Simulation summary

Formula  Space group  Case  Functional  Remark  Result  experimental value
AlP (aluminum phosphide)  P4_2/mnm, #136  (001)-oriented surface, film thickness 3.9 Å  WC  -  ionization energy 6.0 eV  -
InGaNAs(11-20) surface  P3m1, #156  film thickness 7.5 Å  r²SCAN  -  γ_surf 0.6 J/m^2  -
Ti2Si2MoC5  P3m1, #156  magnesium at the titanium position (site 1 of 2), site fraction 1/8  PET-OMat-S (machine-learned potential)  -  substitutional energy 2.1 eV  -
chalcopyrite AgInTe2  -  hafnium at the indium position, site fraction 1/8  HSE12s  doubtful: the moment doesn't fit the electron count, so bands are partly filled on this k-mesh  calculated maximum gap around the Fermi energy 1.236 eV; calculated highest occupied to lowest unoccupied eigenvalue gap 0.000 eV; total spin moment ms of the cell 0.751 μ_B; largest atomic spin magnetic moment 0.364 μ_B  undoped AgInTe2 (chalcopyrite, I-42d): band gap 0.96 eV
CaMgGe (calcium magnesium germanide)  Pnma, #62  (001)-oriented surface, film thickness 12.4 Å  HSEsol+SOC  -  calculated Eg (direct) 0.336 eV  -
La2YLu3O9  P3m1  -  MACE-MPA-0 (machine-learned potential)  -  ΔHf -3.6 eV atom⁻¹  -
Au5Cu  Amm2  (010) surface, 7.1 Å film  PET-OMat-S (machine-learned potential)  -  γ_surf 0.9 J/m^2  -
InGa5N6 (indium gallium nitride)  C2, #5  -  HSE  -  calculated band-gap energy 2.5 eV  -